Computed values

La2RhCu3Ge4 (P-4m2) by r²SCAN -> width of the photon-energy range with hyperbolic dispersion 0.00 eV, absorptive part ε2 of the interband dielectric function averaged from 800 to 2500 nm 33